First-principles data

[revPBE] cubic Si₅Ge₃ (No. 215), (111) plane strained biaxially by -2.4%: m_e* = 0.32 m0
[GGA-PBE] rhombohedral GeBi₂Te₄ (No. 166): m_e* = 0.12 m0
[MS2] monoclinic titanium orthosilicate (TiSiO₄) (No. 5), under biaxial strain of +2% in the (001) plane, other dimensions fixed (remark: doubtful): m_e* = 7.73 m0
[LDA] CdSiCS (P3m1): m_e* = 0.31 m0